First-principles data

Ga3Al2As4Sb in Imm2 by r2SCAN -> effective mass of electrons 0.09 m₀
SrAlSnH in P3m1 by r2SCAN -> effective mass of electrons 0.28 m₀
InBiCl6 in P312 by r2SCAN+D3(BJ) -> effective mass of electrons 0.83 m₀
CuAl2Se3Cl in Cm by r2SCAN -> effective mass of electrons 0.23 m₀
KBaSeBr in P4/mmm by rMS-RPBEl -> effective mass of electrons 0.51 m₀
Cs2SrZnI2Br4 in I4/mmm by TASK -> effective mass of electrons 0.43 m₀
AuPO4 (gold(III) phosphate) in I-4 by HLE16 -> effective mass of electrons 2.46 m₀
InYTe2 in R3m by mTASK -> effective mass of electrons 0.42 m₀